DFT results

## initially bare InP(110), after adsorbing 16.3 Cl per nm², 1.47 nm² cell
r2SCAN+rVV10 results
remark: a rebuilt layer, which a real surface needn't reach; from a provisional projection
average In-P back-bond ICOHP before surface modification (bonds that stay intact, surface In that receives 1 added Cl): -4.35 eV
mean ICOHP of the intact In–P back bonds after modification, for surface In bonded to 1 added Cl: -4.64 eV